| Formula | Symmetry | Case | Theory | Remark | Result |
|---|---|---|---|---|---|
| free film of polar orthorhombic (Pmn21) HfO2 | - | bare, from bulk and surface energies alone | r2SCAN on r2SCAN+rVV10 geometries | the same calculation in r2SCAN+rVV10 missed its lab check; rough under about 2 nm | thickness below which it is more stable than the monoclinic (P21/c) phase (at that phase's density) 0.92 nm |
| CCHC/HfSi(210) adsorption system (Si-terminated surface, crystal axes chosen so that b < c < a) | - | - | rev-vdW-DF2 | - | adsorbate net charge from Bader charge analysis -2.61 e; ΔΦ_ads at an area of 1.07 nm² per adsorbate 0.18 eV; highest unscaled harmonic adsorbate frequency ω_max 2950 cm^-1 |
| gas-phase ion-pair formation e⁻ + [InH3]2 → InH3⁺ (as loosely held pieces) + InH3⁻ + e⁻ | - | - | r2SCAN-D4//ωB97X-D3(BJ) | not checked against measurements | thermochemical reaction threshold ΔE(0 K) 9.85 eV |
| silanol-terminated SiO₂ (α-cristobalite, (101) face) with 4.9 single ≡Si–OH sites per nm² | - | C atom (in C4H15HfN2O3Si; bonded to 3 H and N; C-N 1.45 Å) of the adsorbed product of the step Hf-O-H* + SiH(NMe2)3 → Hf-O-SiH(NMe2)2* + HNMe2 (earlier: HfCl4 binds at O-H and loses Cl as HCl, then H2O replaces the grafted group's Cl with OH, releasing HCl (three times)), adsorbed at an areal density of 0.61/nm² | HSE06 ΔSCF on r2SCAN+rVV10 geometries | not checked against measurements; the product may have lower forms | ΔEB(C 1s) relative to gas-phase 3DMAS (C bound to 3 H and N) -0.09 eV |
| amorphous In-Zn mixed oxide with a molar In-to-Zn ratio of 1:1 | - | Zn atom (bonded to 4 O; 3.22 Å from the defect) at an O vacancy holding two H (charge 0; as two H on metals; the missing O was bonded to 3 In and 1 Zn; nearest metals Zn at 1.9 Å, In at 2.1 Å, In at 2.2 Å, In at 2.7 Å and Zn at 3.2 Å) | r2SCAN | such values missed their lab check; a learned potential made the glass | C_Q(⁶⁷Zn) 27.2 MHz; asymmetry parameter η of the electric field gradient tensor 0.32 |
| dissociation of adsorbed BH₂Cl into adsorbed BHCl and H on Co(0001) | - | - | RPBE//rev-vdW-DF2 | - | transition-state energy relative to the adsorbed reactant 0.15 eV; ETS relative to the gas-phase reactant -0.97 eV |
| amorphous Si₃N₄ with surface densities of 4.3 NH₂ and 4.3 NH per nm² | - | reaction N-H* + SiH3(NiPr2) → N-SiH2(NiPr2)* + H2 (SiH3(NiPr2) = (diisopropylamino)silane), surface cell area 1.16 nm², p = 10 Pa | transition-state theory on rev-vdW-DF2//r2SCAN+rVV10 | this method missed its lab check on sticking probabilities; a lower path may exist; its edge-sharing tetrahedra may be unusually reactive; one patch of a glass that a learned potential made; the slab has a lower form; with estimated vibrations | log10 of net reaction events per site per second at 150 °C, disregarding competing reactions -10.8; log10 of net reaction events per site per second at 250 °C, disregarding competing reactions -9.3; log10 of net reaction events per site per second at 350 °C, disregarding competing reactions -8.3; log10 of net reaction events per site per second at 450 °C, disregarding competing reactions -7.6 |
| gas-phase reaction ZrH4 + NH3 → ZrH3(NH2) + H2 | - | - | transition-state theory on CCSD(T)//PBE0-D3(BJ) | not checked against measurements; the reactants first form a complex; the barrier from the reactants' complex may be much higher | log10 of the effective first-order rate constant in s⁻¹ for 100 Pa of coreactant at 200 °C 6.3; log10 of the effective first-order rate constant in s⁻¹ for 100 Pa of coreactant at 300 °C 5.9; log10 of the effective first-order rate constant in s⁻¹ for 100 Pa of coreactant at 400 °C 5.7 |
| gaseous MoO(NH2)⁻ | - | triplet, anion of: amidooxomolybdenum | ωB97X-D3(BJ) | - | ZPVE 0.709 eV; lowest harmonic wavenumber ν̃_min 166 cm^-1; harmonic wavenumber of the highest-frequency mode 3672 cm^-1 |
| Gd-doped tetragonal (P42/nmc) Hf₀.₅Zr₀.₅O₂ with Gd on 6.25% of cation sites and compensating vacancies on 1.56% of O sites | - | coherent with the (111) plane of the polar phase at 0% biaxial strain, in its own most stable orientation, one SQS supercell (Hf₁₅Zr₁₅Gd₂O₆₃) | r2SCAN+rVV10 | the tetragonal cell is distorted, and is tetragonal only on average | average Bader charge per Gd atom 2.22 e; average Bader charge per Hf atom 2.73 e; average Bader charge per Zr atom 2.70 e; average Bader charge per O atom -1.36 e |
| gas-phase reaction PH2(NH2) → PH + NH3 | - | - | CCSD(T)//PBE0-D3(BJ) | not checked against measurements | ΔrH(298 K) 184.1 kJ mol⁻¹ |
| SiClF* → SiF* + Cl* on the Si-terminated tetragonal WSi₂(112) surface | - | - | harmonic transition-state theory on RPBE//rev-vdW-DF2 | the surface itself rearranges | log10 of the reverse rate constant in s⁻¹ at 300 °C, per site at unit coverages 7.3 |
| cleavage of the Ge–Ge bond in GeH₂(OH)-GeH₃ (Ge cluster model) by F⁻ in aqueous solution | - | 3 added explicit waters, c(etchant) = 1 mol/L, along the associative path | ωB97M-V/C-PCM//B3LYP-D4 | this method missed its lab check; ωB97M-V's barriers for Ge and SiGe are far above those from measured etch rates | maximum Gibbs energy rise from the reactants or any minimum to a later transition state at 25 °C 106.1 kJ mol⁻¹; log10 of the pseudo-first-order Eyring rate constant per bond in s⁻¹ at 25 °C and 1 mol/L etchant -5.8 |
| reaction Mo(N(CH3)2)2* → Mo(N(CH3)2)* + N(CH3)2* on Mo/N-terminated β-Mo2N(001) | - | - | r2SCAN+rVV10//rev-vdW-DF2 | the same calculation in rev-vdW-DF2 missed its lab check; the saddle has no imaginary mode on a rigid slab; an earlier saddle may be higher | transition-state energy relative to the adsorbed reactant 1.11 eV |
| Ni2Si | Pnma | (001) surface, outer planes as cut: Ni/Ni/Si/Ni at depths of 0.0/0.9/1.2/1.9 Å, axes: 5.0 × 3.7 × 7.0 Å | rev-vdW-DF2 | not checked against measurements | surface energy σ (at mid-range chemical potentials) 2.7 J/m²; surface energy σ (Si-poor limit) 2.5 J/m²; surface energy σ (Si-rich limit) 2.9 J/m² |
| CH₃N(CH₂)CH₂O on the (111) surface of copper | - | - | rev-vdW-DF2 | this method missed its lab check | ΔE_form (ref. CH₄(g), NH₃(g), H₂O(g), H₂(g)) 3.63 eV |